Crystal, Case, Method, Remark, Log10 of the zero-point-corrected forward rate per second (at 125 °C), Log10 of the zero-point-corrected forward rate per second (at 400 °C)
a regular N atom near the interface of Si4O5N2 on Si(001), "0.6 Å into the Si from interface 1, total charge +1, reaction: H in a bond of the channel → H on the interface's N", r²SCAN + transition-state theory with a kT/h prefactor, one path at one site in one model; not checked against measurements, -3.5, 3.4